According to hybrid DFT (HSE06), PbSrTi2O6 (space group P-6m2) has a computed bandgap of 3.1 eV. In experiments on Pb0.5Sr0.5TiO3 (alloy), the optical gap is 3.55 eV (film).
At the DFT (PBE) level, monoclinic CsRbI8 (space group Pc, monoclinic) (-2% isotropic strain within the (001) plane) shows a computed bandgap of 1.8 eV.
At the DFT (PBEsol) level, rhombohedral CuSbSe2 (copper antimony diselenide) (space group R-3m, rhombohedral) shows a computed bandgap of 0.0 eV. When CuSbSe2 (Pnma) is measured, the band gap is 1.09 eV (approximate value).
At the DFT (r2SCAN) level, monoclinic BiSbTe3 (space group Cm, monoclinic) (remark: doubtful: so small a gap may close between the k-points) shows a computed bandgap of 0.0 eV.